Simulation summary

Compound & Space group & Case & lab value & Functional & Remark & Surface energy [J/m2] \\
\hline
tetragonal La$_{3}$ZnIn$_{2}$(110) & P4/mmm, no. 123 & 8.0 Å thick & - & HSE06 & doubtful: it includes the strain energy of another functional's geometry & 0.9 \\
tetragonal Ru$_{2}$AuAl$_{3}$(110) & P4/mmm, no. 123 & 4.3 Å thick & - & HSE06 & doubtful: it includes the strain energy of another functional's geometry & 2.0 \\
RbK2Bi & P-6m2 & (11-20)-oriented surface, 15.4-Å-thick slab & - & GAM & doubtful: it includes the strain energy of another functional's geometry & 0.2 \\
monoclinic ordered Hg$_{0.5}$Zn$_{0.5}$S$_{0.75}$Se$_{0.25}$(010) & Cm, no. 8 & 6.0 Å thick & - & WC & doubtful: it includes the strain energy of another functional's geometry & 0.4 \\
Al2O3 & P63/mmc & (10-10) surface, 5.2 Å film & Al2O3 (phase not stated): mean surface energy = 0.905 J/m² (polycrystal) & HSE06 & - & 1.3 \\
Pt3CuAl6 & P3m1 & (11-20) surface, 4.2 Å film & - & PET-OMAD-S (machine-learned potential) & - & 1.4 \\
orthorhombic UReB$_{4}$(010) & Cmmm, no. 65 & 4.6 Å thick & - & HSE06 & doubtful: it includes the strain energy of another functional's geometry & 3.0 \\
tetragonal Ru$_{4}$NiAl$_{5}$(101) & P4/mmm, no. 123 & 11.7 Å thick & - & HSE06 & doubtful: it includes the strain energy of another functional's geometry & 2.6 \\
La2CuSn6 & Amm2 & (010) surface, 8.9 Å film & - & MS-PBEl & doubtful: it includes the strain energy of another functional's geometry & 0.8 \\
ZrRh8Sb2 & Immm & (001) surface, 6.1 Å film & - & SG4 & doubtful: it includes the strain energy of another functional's geometry & 2.1 \\
rhombohedral CaZnSbH(11$\bar{2}$0) & R$\bar{3}$m, no. 166 & 8.6 Å thick & - & r2SCAN & - & 0.5 \\
NiCu4 & I4/mmm & (101) surface, 9.9 Å film & - & vdW-DF2 & doubtful: it includes the strain energy of another functional's geometry & 1.2 \\
orthorhombic CaMg$_{5}$Cu$_{2}$(010) & Immm, no. 71 & 12.3 Å thick & - & PBEsol & - & 0.8 \\
orthorhombic Fe$_{3}$PtNi$_{2}$(100) & Pmma, no. 51 & 5.5 Å thick & - & MACE-MPA-0 (machine-learned potential) & - & 2.2 \\
monoclinic Ba$_{2}$ThAg$_{2}$Se$_{5}$(100) & C2/m, no. 12 & 6.3 Å thick & - & r2SCAN & - & 0.6 \\
orthorhombic Cd$_{2}$ZnSeTe$_{2}$(010) & Cmc2$_{1}$, no. 36 & 11.4 Å thick & - & r2SCAN & - & 0.3 \\
orthorhombic InGa$_{2}$AsSb$_{2}$(100) & Imm2, no. 44 & 8.6 Å thick & - & PBEsol & - & 0.5 \\
In2CoNiSb2 & R3m & (11-20) surface, 6.5 Å film & - & HSE12 & doubtful: it includes the strain energy of another functional's geometry & 0.9 \\
monoclinic Ca$_{4}$IrCu(001) & C2/c, no. 15 & 5.3 Å thick & - & r2SCAN & - & 0.5 \\
hexagonal Hf$_{2}$CBi(11$\bar{2}$0) & P6$_{3}$/mmc, no. 194 & 5.1 Å thick & - & PBEsol & - & 1.9 \\
orthorhombic Mn$_{3}$P(001) & Cmcm, no. 63 & 8.6 Å thick & - & PBEsol & not the ground state; doubtful & 2.6 \\
orthorhombic CaLa$_{3}$Pt$_{2}$(110) & Pmc2$_{1}$, no. 26 & 13.0 Å thick & - & PBEsol & - & 0.9 \\
tetragonal Hf$_{3}$NbCN$_{2}$(100) & I4mm, no. 107 & 9.0 Å thick & - & MACE-MPA-0 (machine-learned potential) & - & 1.7 \\
HfPdAgAl & F-43m & (110) surface, 6.8 Å film & - & MS-PBEl & - & 1.5 \\
orthorhombic Sc$_{2}$Ru$_{3}$In(100) & Cmmm, no. 65 & 4.4 Å thick & - & HSE06 & doubtful: it includes the strain energy of another functional's geometry & 2.0 \\
cubic ScIrCoGa(110) & F$\bar{4}$3m, no. 216 & 6.4 Å thick & - & BEEF-vdW & doubtful: it includes the strain energy of another functional's geometry & 1.7 \\
orthorhombic V$_{3}$WRu$_{2}$(010) & Cmmm, no. 65 & 19.1 Å thick & - & HSE06 & doubtful: it includes the strain energy of another functional's geometry & 3.1 \\
In2GeSTe2 & I4mm & (110) surface, 11.8 Å film & - & LDA & doubtful: it includes the strain energy of another functional's geometry & 0.3 \\
tetragonal Ba$_{8}$Ca(110) & I4/mmm, no. 139 & 9.0 Å thick & - & PBEsol & - & 0.4 \\
tetragonal ScHfIr$_{2}$(110) & P4/mmm, no. 123 & 8.8 Å thick & - & HISS & doubtful: it includes the strain energy of another functional's geometry & 2.3 \\
orthorhombic Ag$_{2}$SnSSe$_{2}$(010) & Cmc2$_{1}$, no. 36 & 10.9 Å thick & - & HSE06 & - & 0.2 \\
tetragonal Pt$_{2}$Ag$_{3}$(101) & I4/mmm, no. 139 & 8.3 Å thick & - & r²SCAN+SOC & doubtful: it includes the strain energy of another functional's geometry & 1.3 \\